DFT results

ωB97M-V//ωB97X-D3(BJ) run on the gas-phase ion-pair formation e⁻ + AsCl2(SH) → AsCl2⁺ + SH⁻ + e⁻ (remark: not checked against measurements) finished: thermochemical threshold at 0 K = 8.80 eV
r2SCAN-D4//ωB97X-D3(BJ) run on gas-phase dissociative ionization e⁻ + SiPh(OMe)3 → SiPh(OMe)2⁺ + OCH3 + 2 e⁻ (remark: not checked against measurements) finished: thermochemical threshold at 0 K = 10.67 eV